Calculated properties

wurtzite ZnO in P63mc, Ag on Zn's site next to Ga on Zn's site, charge +1, spin 1/2, about C1 symmetry, nucleus: Zn with 4 O at 1.96 to 1.99 Å, 3.07 Å from the atom with the most spin
functional: PBEsol on HSE06 geometries
remark: the isotropic part lacks core polarization
⁶⁷Zn isotropic hyperfine interaction A_iso: -4.83 MHz
⁶⁷Zn dipolar hyperfine coupling T (A∥ = a_iso + 2T): 1.21 MHz

amorphous HfO2 with 6.7 OH per nm², Nb atom (bonded to 5 Cl, and to O of the surface) of intact adsorbed NbCl5, coverage 0.84 per nm²
functional: r²SCAN ΔSCF on r²SCAN+rVV10 geometries
remark: not checked against measurements; one small patch, and a learned potential made the glass; a bond of the surface opens; less sure, as electrons probably drifted into a level that the hole pulls down; less sure for a transition metal in a compound
Nb 3d5/2 BE shift from Nb with 5 bonded Cl neighbors in NbCl5 vapor: -2.68 eV
screening contribution to the Nb 3d5/2 binding energy shift with respect to Nb bound to 5 Cl atoms in gaseous NbCl5: -1.00 eV

amorphous indium zinc oxide with an atomic In:Zn ratio of 5:1, O atom (bonded to 2 In and 1 Zn; to 2 In and 2 Zn without the defect; 2.63 Å from the defect) at an O vacancy holding two H (charge +2; as one H on metal and a hydroxyl; the missing O was bonded to 3 In; nearest metals In at 2.0 Å, In at 2.3 Å, In at 2.7 Å, Zn at 2.8 Å and In at 3.5 Å)
functional: LAK on r²SCAN geometries
remark: such values missed their lab check; a learned potential made the glass; the sign means little, as η is near 1
NQCC C_Q for ¹⁷O: -1.60 MHz

gaseous GeMe3(CH2Ph), name: (benzyl)trimethylgermane
functional: G0W0@ωB97X-D3(BJ)//ωB97X-D3(BJ)
remark: not checked against measurements
vertical ionization energy from occupied level 17 (counted from the HOMO, degenerate levels as one): 21.5 eV
vertical ionization energy from occupied level 18 (counted from the HOMO, degenerate levels as one): 21.9 eV
vertical ionization energy from occupied level 19 (counted from the HOMO, degenerate levels as one): 22.8 eV
vertical ionization energy from occupied level 20 (counted from the HOMO, degenerate levels as one): 23.3 eV
vertical ionization energy from occupied level 21 (counted from the HOMO, degenerate levels as one): 24.0 eV
vertical ionization energy from occupied level 22 (counted from the HOMO, degenerate levels as one): 26.3 eV